Simulation summary

We ran DFT-PBEsol on V_Se^{0} (site 3 of 4) in Zn6SSe4Te [P3m1, no. 156] (36-atom cell, from the pure elements) and found that its E_form is 3.60 eV.
When Zn_i^{0} in ZnSiAsSb [R3m, no. 160] (28-atom cell, from the pure elements) is calculated with optB88-vdW (remark: doubtful: it includes the strain energy of another functional's geometry), the E_form is 1.86 eV.
When Al_Co^{0} in CoAl (cobalt monoaluminide) [R-3m, no. 166] (32-atom cell, Co-rich) is calculated with DFT (LDA) (remark: doubtful: it includes the strain energy of another functional's geometry), the E_form is 0.69 eV.
We ran DFT-r2SCAN on a neutral H interstitial in NbTi3O8 [Cmmm] (24-atom cell, from the pure elements) and found that its E_form is 0.76 eV.
We ran DFT-PBEsol on Ti_W^{0} in TiWN2 [Pmm2, no. 25] (32-atom cell, from the pure elements) (remark: doubtful) and found that its E_form is -1.79 eV.
When a neutral N interstitial in δ-TiH2 [Fm-3m] (48-atom cell, H-rich) is calculated with DFT-PBE (remark: doubtful: it includes the strain energy of another functional's geometry), the E_form is 0.53 eV.
We ran DFT-PBEsol on a neutral Mg vacancy (site 3 of 3) in Mg3CdF8 [Pmmm] (36-atom cell, from the pure elements) and found that its E_form is 12.44 eV.
When V_In^{0} in Li3In [I4/mmm, no. 139] (32-atom cell, Li-rich) is calculated with DFT-r2SCAN, the E_form is 0.25 eV.
When V_Zr^{0} (14-fold site) in Zr2TiPtSi4 [Pm, no. 6] (32-atom cell, from the pure elements) is calculated with DFT-PBEsol (remark: doubtful: it includes the strain energy of another functional's geometry), the E_form is 3.51 eV.
When As_Al^{0} (next to 4 Sb) in In4Al4As3Sb5 [Cm, no. 8] (48-atom cell, from the pure elements) is calculated with MACE-MPA-0+D3(BJ) (machine-learned potential), the E_form is 1.08 eV.
We ran DFT-PBEsol on V_Al^{0} in a sheet of AlSb (aluminium antimonide) (36-atom cell, Al-rich) (remark: doubtful: a reported test of magnetic order or of stability may not show what is said of it) and found that its E_form is 0.01 eV.
When V_Ta^{0} in L12 TaCo3 [Pm-3m, no. 221] (32-atom cell, Co-rich) is calculated with DFT-PBEsol, the E_form is 3.61 eV.